Computed values

La2GaTe (space group Cmcm), (001) surface, 13.1 Å film
functional: r²SCAN
DOS near EF (about ±0.2 eV): 0.771 states/eV per atom

Sb2Te3Se2 (space group Cm, no. 8)
functional: r2SCAN+D3(BJ)
remark: doubtful: the cell and its end members may not have kept one structure
energy relative to the composition-weighted average of Sb2Te5 and Sb2Se5 in their C2/m forms: 26.68 meV per atom

γ-trititanium pentoxide (space group C2/c, no. 15), substitutional Hf impurity at the Ti site (Hf_Ti) (site 2 of 2), sublattice concentration 1/12
functional: HSE
remark: doubtful: it includes the strain energy of another functional's geometry
substitutional energy: -0.79 eV

VRh8 (space group I4/mmm), (110) surface, 11.3 Å film
functional: r2SCAN+SOC
surface energy γ: 2.47 J m⁻²